DFT results

bond-order (force field) gives ordered CdSe$_{0.5}$Te$_{0.5}$ (Pmn2$_{1}$) a bulk modulus K of 43 GPa.
PET-MAD-S 1.6 (machine-learned potential) gives Ta2Si2CGe3 (Cmm2) a bulk modulus K of 128 GPa.
r2SCAN meta-GGA predicts that Sc$_{3}$In$_{5}$ (Cmmm) has a bulk modulus K of 69 GPa.
DFT (PBEsol) gives Nb$_{8}$Tl (I4/mmm) a bulk modulus K of 171 GPa.
MACE-MPA-0 (machine-learned potential) predicts that UCoSb (F-43m) has a bulk modulus K of 118 GPa.
PET-OMAD-S (machine-learned potential) gives Mg$_{5}$RhCu (P4/mmm) (on the lattice of Mg5RhAg) a bulk modulus K of 48 GPa.
r2SCAN meta-GGA gives TaMoN$_{2}$ (P$\bar{6}$m2) a bulk modulus K of 358 GPa.
SevenNet-0+D3(BJ) (machine-learned potential) predicts that Cs2Ag2ZrSe4 (C222) has a bulk modulus K of 23 GPa.
PET-MAD-S 1.6 (machine-learned potential) predicts that TaMo$_{6}$ (I4/mmm) has a bulk modulus K of 177 GPa.
DFT (PBEsol) gives ordered ZnS$_{0.25}$Se$_{0.75}$ (Pmm2) a bulk modulus K of 68 GPa.
PET-OMAD-S+D3(BJ) (machine-learned potential) gives Bi$_{7}$SbTe$_{12}$ (Pm) a bulk modulus K of 43 GPa.
PET-OMat-S (machine-learned potential) predicts that Ba$_{2}$IrCuAl$_{4}$ (Amm2) has a bulk modulus K of 50 GPa.